| compound | case | method | remark | result |
|---|---|---|---|---|
| H-decorated N_Si near the (001) Si–Si₂N₂O interface | at a depth of 3.9 Å in the Si from interface 1 | HSE06 hybrid DFT | one site in one model; includes a wider rearrangement of the stack; an unsure charge correction; this method missed its lab check | Fermi energy relative to the Si VBM at which charge states +1 and 0 are equally stable 0.96 eV |
| bilayer of GaSe-type Ga2SeTe (Te-Ga-Ga-Se from the bottom) on SnSe2 sliding from AbC AccA to AbC BaaB stacking | site letters run upward, cations lowercase and anions uppercase, layers constrained to equal in-plane lattice constants | DFT-LDA | not checked against measurements; rough, as the gap is nearly or fully closed | change in the electrostatic potential jump, upper minus lower vacuum -21.6 mV; switchable out-of-plane polarization P_2D (half the absolute change in dipole per area) 0.096 pC/m; sliding barrier height leaving AbC AccA stacking 34.46 meV per unit cell; ΔE/A for sliding out of AbC AccA stacking 2.729 meV/Å^2; sliding energy barrier per cell from AbC BaaB stacking 11.64 meV per unit cell; maximum restoring shear stress on sliding out of AbC AccA stacking 519 MPa |
| dissociation of adsorbed CoI into adsorbed Co and I on Co(0001) | - | harmonic transition-state theory on rev-vdW-DF2 | this method missed its lab check on barriers | log₁₀ of the forward rate constant kf (s⁻¹) at 200 °C 11.5; log₁₀ of the forward rate constant kf (s⁻¹) at 300 °C 11.6; log₁₀ of the forward rate constant kf (s⁻¹) at 400 °C 11.7; log10(k_rev/s⁻¹) at 300 °C, per site at unit coverages 10.7 |
| surface reaction SiCl(CH₃)₃_ads → SiCl(CH₃)₂_ads + CH₃_ads over Cu(111) | - | harmonic transition-state theory on rev-vdW-DF2 | this method missed its lab check on barriers; a lower path, on which other bonds change too, may exist; only an estimate, as no saddle converged | log₁₀ of the forward rate constant kf (s⁻¹) at 200 °C -3.8; log₁₀ of the forward rate constant kf (s⁻¹) at 300 °C -1.2; log₁₀ of the forward rate constant kf (s⁻¹) at 400 °C 0.7; log10(k_rev/s⁻¹) at 300 °C, per site at unit coverages 3.6; reactive sticking coefficient at 300 °C (log10) -13.3 |